First-principles data

We ran r²SCAN+rVV10 on manganese zirconium selenide (MnZrSe₃) (P-31m) and found that its formation energy per atom is -1.27 eV per atom.
When MgCu₂Ag intermetallic (P3) is calculated with r2SCAN meta-GGA, the formation energy per atom is -0.08 eV per atom.
We ran r2SCAN meta-GGA on K4BeP2 (Fdd2) and found that its formation energy per atom is -0.48 eV per atom.
When beryllium nickel oxide (BeNi₃O₄) (R3m) is calculated with HSE06 hybrid DFT, the formation energy per atom is -1.69 eV per atom.